Simulation summary

crystal	system	method	remark	result
antiparallel bilayer HfSe2 with AbC AcB stacking	at 4 GPa vertical pressure, sites listed from the bottom up, capitals for anions	optB86b-vdW	not checked against measurements	electrostatic potential step (vacuum above minus below) 105.0 mV; interlayer shear mode of rigid layers 19.5 cm-1; interlayer breathing mode of rigid layers 45.3 cm-1; mean electrostatic potential at the upper layer's atoms minus the lower's 83.9 mV
monolayer MoSe2 on monolayer WSe2 at 0° twist with AbA BcB stacking	stacking sequence read from the bottom up, capital letters denote anions, lattice-matched by strain	rev-vdW-DF2	not checked against measurements	electrostatic potential step (vacuum above minus below) -94.3 mV; interlayer shear mode of rigid layers 16.5 cm-1; interlayer breathing mode of rigid layers 27.6 cm-1
α-In2Se3 homobilayer in the AbBcA BaCcB configuration with both tetrahedrally coordinated sides at the outer surfaces	at 8 GPa vertical pressure, sites listed from the bottom up, capitals for anions	HSE06-D3(BJ) on r2SCAN+rVV10 geometries	not checked against measurements; a layer's own planes slip at some shifts, so it may keep its form only by symmetry; the stacking is a saddle in r2SCAN+rVV10 once the layers' own planes may shear	electrostatic potential step (vacuum above minus below) 55.9 mV
multilayer WSe2 with 6 layers in AbA–BcB–AbA–BcB–AbA–BcB registry	atomic planes listed from the bottom, A/B/C for anions and a/b/c for cations	HSE06-D3(BJ) on r2SCAN+rVV10 geometries	not checked against measurements	electrostatic potential step (vacuum above minus below) -44.6 mV; out-of-plane 2D polarization (positive upward) -0.395 pC/m
a parallel bilayer of GaS on H-MoTe2 in AbA CaaC stacking	sites lettered from the bottom, anions in capitals, strained to a common lattice	optB86b-vdW	not checked against measurements	electrostatic potential step (vacuum above minus below) 35.8 mV; interlayer shear mode of rigid layers 13.6 cm-1; interlayer breathing mode of rigid layers 26.8 cm-1
a 4-layer stack of BN in Ab Bc Ab Bc stacking	sites lettered from the bottom, anions in capitals	HSE06-D3(BJ) on r2SCAN+rVV10 geometries	not checked against measurements	electrostatic potential step (vacuum above minus below) 109.6 mV; out-of-plane 2D polarization (positive upward) 0.970 pC/m
R-stacked bilayer H-MoTe2 in the AbA BcB configuration	+4% in-plane biaxial strain, sites labeled bottom to top, uppercase for anions and lowercase for cations	HSE06-D3(BJ) on r2SCAN+rVV10 geometries	not checked against measurements	electrostatic potential step (vacuum above minus below) -70.3 mV
AbC BcA stacking configuration of the parallel SnSe2-on-HfSe2 bilayer	stacking sequence read from the bottom up, capital letters denote anions, lattice-matched by strain	optB86b-vdW	not checked against measurements	electrostatic potential step (vacuum above minus below) -103.6 mV; interlayer shear mode of rigid layers 10.8 cm-1; interlayer breathing mode of rigid layers 26.4 cm-1
AbC AcB-stacked antiparallel heterobilayer of PtSe2 on HfS2	stacking sequence read from the bottom up, capital letters denote anions, lattice-matched by strain	rev-vdW-DF2	not checked against measurements	electrostatic potential step (vacuum above minus below) -25.3 mV; interlayer shear mode of rigid layers 14.4 cm-1; interlayer breathing mode of rigid layers 29.0 cm-1
antiparallel bilayer HfS2 with AbC AcB stacking	-2% in-plane biaxial strain, sites labeled bottom to top, uppercase for anions and lowercase for cations	optB86b-vdW	not checked against measurements	electrostatic potential step (vacuum above minus below) 64.9 mV; interlayer shear mode of rigid layers 13.4 cm-1; interlayer breathing mode of rigid layers 31.7 cm-1; mean electrostatic potential at the upper layer's atoms minus the lower's 54.6 mV
bilayer of H-MoSTe (S-Mo-Te from the bottom) on MoSe2 midway between AbA BaB and AbA CbC stacking	stacking sequence read from the bottom up, capital letters denote anions, lattice-matched by strain	optB86b-vdW	not checked against measurements	electrostatic potential step (vacuum above minus below) 1361.0 mV
5-layer stack of MoS2 in AbA CaC BcB AbA BaB stacking	atomic planes listed from the bottom, A/B/C for anions and a/b/c for cations	HSE06-D3(BJ) on r2SCAN+rVV10 geometries	not checked against measurements	electrostatic potential step (vacuum above minus below) 153.7 mV; out-of-plane 2D polarization (positive upward) 1.361 pC/m
a 4-layer stack of MoSe2 in AbA CaC BcB CbC stacking	sites lettered from the bottom, anions in capitals	HSE06-D3(BJ) on r2SCAN+rVV10 geometries	not checked against measurements	electrostatic potential step (vacuum above minus below) 95.4 mV; out-of-plane 2D polarization (positive upward) 0.845 pC/m
antiparallel bilayer of WSi2N4 on MoSi2N4 in AbBcBbA AcCbCcA stacking	stacking sequence read from the bottom up, capital letters denote anions, lattice-matched by strain	rev-vdW-DF2	not checked against measurements	electrostatic potential step (vacuum above minus below) 1.6 mV
bilayer of MoSSe (S-Mo-Se from the bottom) on WSe2 in AbA AcA stacking	stacking sequence read from the bottom up, capital letters denote anions, lattice-matched by strain	HSE06-D3(BJ) on r2SCAN+rVV10 geometries	not checked against measurements	electrostatic potential step (vacuum above minus below) 735.8 mV
a bilayer of MoSSe (S-Mo-Se from the bottom) midway between AbA BcB and AbA CaC stacking	sites lettered from the bottom, anions in capitals	rev-vdW-DF2	not checked against measurements	electrostatic potential step (vacuum above minus below) 1386.4 mV